DFT results

Calculations on monoclinic Mg2O8Te3 (space group C2/c) with HSE06 hybrid DFT yield a calculated energy gap of 4.92 eV. With r2SCAN meta-GGA, we obtain for Cs2GeTe4 (space group Pnma) a ρ of 4.84 g/cm3, an energy relative to competing phases of 8 meV atom⁻¹ and an atomization energy per atom of 2.77 eV per atom. Experimentally, Cs2GeTe4 (orthorhombic) has a density of 5.06 g/cm³ (single crystal, X-ray density from lattice parameters). With phonons alone in r2SCAN, at 300 K, we obtain for NbMoS4 (space group Pm) an electron λ_mfp (300 K, r2SCAN, any SOC correction applied) of 1.9 nm and an intrinsic (phonon-limited) resistivity ρe-ph at room temperature (r²SCAN plus SOC correction, if any) of 222.76 uOhm cm. With Meep, on r2SCAN, we obtain for cubic N3Sc3Zr (space group I-43m) a wire-grid extinction ratio (ER) at λ = 248 nm of 23.0 dB and a wire-grid transmission for the passed polarisation at 248 nm of 48 %. Calculations on Mn2Fe3In3 (space group Immm) with r2SCAN meta-GGA yield a cell volume per atom of 16.2 Å3/atom. With r2SCAN meta-GGA, we obtain for monoclinic La2SnTe (space group C2/c) an E_form of -1.43 eV per atom. Calculations on Zn4Te3S (space group Pmn21) with HSEsol yield an E_form of -0.65 eV per atom. With r2SCAN+rVV10, we obtain for monoclinic CdCu2GeSTe3 (space group Cm) a κL along a at room temperature (BTE, r2SCAN) of 4.29 W/m·K, a lattice thermal conductivity along the b axis at room temperature (BTE, r2SCAN) of 3.99 W/m·K, a c-axis phonon thermal conductivity κph at room temperature (Boltzmann transport equation, r²SCAN meta-GGA) of 3.79 W/m·K, a phonon mean-free-path at a normalised accumulated thermal conductivity of 0.5 at room temperature (Peierls–Boltzmann equation, r²SCAN) of 107.4 nm, a directionally averaged lattice thermal conductivity κl at room temperature for a monoisotopic composition (Peierls–Boltzmann equation, r2SCAN) of 3.94 W/m·K and a 4ph scattering rate Γ_4ph normalised by the total rate for heat-carrying modes at room temperature (BTE with r2SCAN force constants) of 14.7 %. With r2SCAN meta-GGA, we obtain for monoclinic AlN3SiSr (space group Cc) (gap: HSE06, wavelength: 589, thickness: 500) a calculated EP at the smallest direct gap of 0.00 eV. Calculations on cubic Ni16Si7V6 (space group Fm-3m) with r2SCAN meta-GGA yield a shear elastic modulus of 107 GPa and a modulus of elasticity in tension of 272 GPa. Calculations on triclinic Lu2O5Zr (space group P-1) with r2SCAN meta-GGA yield an E_form of -3.79 eV per atom. With r2SCAN+U, we obtain for triclinic Cu3O14V4Zn (space group P1) a calculated EP at the smallest direct gap of 0.01 eV, a calculated optical absorption edge minus bandgap of 0.29 eV, a birefringence at 589 nm of 0.334 and a refractive index at 589 nm of 2.48.